Computed values

tetragonal Mg2TaPd9 (space group No. 123), neutral H_i, 24-atom cell
functional: DFT (PBEsol)
N(E) within ~0.4 eV of EF: 0.641 states/eV per atom

trigonal Ti5V3Al2N6 (space group No. 156), Hf_Ti (site 3 of 5), 20% Hf
functional: HSE06 hybrid DFT
N(E) within ~0.4 eV of EF: 0.329 states/eV per atom